r2SCAN+rVV10 gives a neutral interstitial F atom (Fᵢ) in ZnTiN₂ [I4̄2d] (40-atom simulation cell) (remark: doubtful: the moment doesn't fit the electron count, so bands are partly filled on this k-mesh) a calculated maximum gap around the Fermi energy of 1.957 eV and a calculated HOMO-LUMO gap of 0.000 eV.

PBEsol0+SOC gives Ga₃PSb₂ [R3] a calculated maximum gap around the Fermi energy of 0.718 eV and a calculated HOMO-LUMO gap of 0.718 eV.

HSE06+D3(BJ) gives Cu2PtC6N8H6 [P-3m1] a calculated maximum gap around the Fermi energy of 3.839 eV and a calculated HOMO-LUMO gap of 3.839 eV.

r2SCAN+SOC predicts that substitutional Sn on the Ti site (Sn_Ti) (site 2 of 3) in SrPb₂Ti₃O₉ [Pm] (site fraction 1/6) has a calculated maximum gap around the Fermi energy of 2.564 eV and a calculated HOMO-LUMO gap of 2.564 eV.

HSE12 gives NaPb₂O₆I [P2₁/c] a calculated maximum gap around the Fermi energy of 4.814 eV and a calculated HOMO-LUMO gap of 4.814 eV.

Experiment gives undoped Cu2CdSiS4 (orthorhombic, Pmn21) a band gap of 2.45 eV. HSE06 gives substitutional Se on the Si site (Se_Si) in Cu₂CdSiS₄ [Pmn2₁] (site fraction 1/4) a calculated maximum gap around the Fermi energy of 1.677 eV and a calculated HOMO-LUMO gap of 1.677 eV.

HSE06+D3(BJ) predicts that a neutral Cl-on-Pb antisite (Cl_Pb) in La₂PbCl₂ [P3̄m1] (30-atom simulation cell) (remark: doubtful: the moment doesn't fit the electron count, so bands are partly filled on this k-mesh) has a calculated maximum gap around the Fermi energy of 0.486 eV, a calculated HOMO-LUMO gap of 0.000 eV, a net spin magnetisation per cell of 0.501 Bohr magnetons and a highest spin moment of any atom of 0.040 Bohr magnetons.

Measurements on undoped CuInS2 (I-42d) find a band gap of 1.53 eV (bulk). HSE06 gives substitutional Lu on the In site (Lu_In) in chalcopyrite CuInS₂ (site fraction 1/8) a calculated maximum gap around the Fermi energy of 1.392 eV and a calculated HOMO-LUMO gap of 1.392 eV.

HISS gives GdWO₄Cl [C2/m] a calculated maximum gap around the Fermi energy of 5.074 eV, a calculated HOMO-LUMO gap of 5.074 eV and a highest spin moment of any atom of 6.939 Bohr magnetons.

In experiments on undoped MgSe (zincblende, F-43m), the band gap is 4.0 eV. HISS gives P substituting for Se (site 3 of 3) in MgSe [R3m] (1 in 12) a calculated maximum gap around the Fermi energy of 2.720 eV, a calculated HOMO-LUMO gap of 0.000 eV, a net spin magnetisation per cell of 1 Bohr magnetons and a highest spin moment of any atom of 0.522 Bohr magnetons.

HSE06 predicts that substitutional Sb on the Sn site (Sb_Sn) in a sheet of HfSnPtSe₆ (site fraction 1/4) has a calculated maximum gap around the Fermi energy of 0.550 eV, a calculated HOMO-LUMO gap of 0.401 eV, a net spin magnetisation per cell of 1 Bohr magnetons and a highest spin moment of any atom of 0.114 Bohr magnetons.

HSE06 gives P substituting for Si in Al2SiSe [I-42d] (1 in 8) a calculated maximum gap around the Fermi energy of 1.710 eV and a calculated HOMO-LUMO gap of 0.000 eV.

Experiment gives undoped MgGeP2 (sphalerite, F-43m) a band gap of 2.0 eV. PBEsol gives Ag substituting for Ge in MgGeP2 [I-42d] (25% Ag) a calculated maximum gap around the Fermi energy of 0.507 eV and a calculated HOMO-LUMO gap of 0.000 eV.

HSE06 predicts that ordered In₀.₅Al₀.₅Sb [R3m] has a calculated maximum gap around the Fermi energy of 1.058 eV and a calculated HOMO-LUMO gap of 1.058 eV.

TASK predicts that Sb₂Se₂Te [R3m] has a calculated maximum gap around the Fermi energy of 0.738 eV and a calculated HOMO-LUMO gap of 0.738 eV.

r2SCAN predicts that substitutional Zr on the Sc site (Zr_Sc) (site 2 of 3) in ordered YSc₁.₅Al₀.₅N₃ [C2] (site fraction 1/12) has a calculated maximum gap around the Fermi energy of 0.736 eV and a calculated HOMO-LUMO gap of 0.000 eV.